Calculated properties

We ran HSE06 on r²SCAN geometries on an O atom (bonded to 2 In and 1 Ga; to 3 In and 1 Ga without the defect; 3.40 Å from the defect) at an O vacancy holding two H (charge +2; as one H on metal and a hydroxyl; the missing O was bonded to 2 Ga and 1 Zn; nearest metals Ga at 1.8 Å, Ga at 1.9 Å, Zn at 2.1 Å, Ga at 2.5 Å and Ga at 3.7 Å) in a-InGaZnO (In:Ga:Zn = 2:1:1) (remark: such values missed their lab check; a learned potential made the glass) and found that its ¹⁷O quadrupolar coupling constant C_Q is -4.34 MHz. We ran HSE06 on r²SCAN geometries on an O atom (bonded to 2 In and 2 Zn; 3.70 Å from the defect) at an O vacancy holding one H (charge +1; as H on metal; the missing O was bonded to 2 In, 1 Ga and 1 Zn; nearest metals In at 2.0 Å, In at 2.2 Å, Zn at 2.5 Å, Ga at 2.8 Å and Zn at 3.6 Å) in a-InGaZnO (In:Ga:Zn = 5:1:3) (remark: such values missed their lab check; a learned potential made the glass; the structure isn't a minimum in HSE06; the sign means little, as η is near 1) and found that its ¹⁷O quadrupolar coupling constant C_Q is -2.52 MHz.